Simulation summary

| Compound | Case | Method | Remark | (0/-1) charge transition level above the VBM of amorphous Al2O3 [eV] |
|---|---|---|---|---|
| oxygen vacancy with incorporated nitrogen near the interface between amorphous Al2O3 and the amorphous SiO2 beneath it | 0.6 Å from interface 1 on the amorphous Al2O3 side | TASK | one site in one model; includes a wider rearrangement of the stack; the same calculation in HSE06 missed its lab check | 2.62 |